crystal & space group & method & result \\
\hline
K2TlMnI6 & P1 & r2SCAN+U+rVV10 & nearest-neighbour Mn–I distance 2.81 Å; nearest-neighbour Tl–I distance 3.12 Å; nearest-neighbour K–I distance 3.49 Å \\
Zr4Ni2Al5 & P2/m & DFT (r2SCAN) & electric field gradient V$_{zz}$ at Ni 5.85 ×10²¹ V/m²; EFG asymmetry parameter η at the Ni site 0.51; size of the Ni NMR quadrupolar coupling C$_Q$ 22.9 MHz; highest nuclear quadrupole resonance frequency of nickel 12.0 MHz \\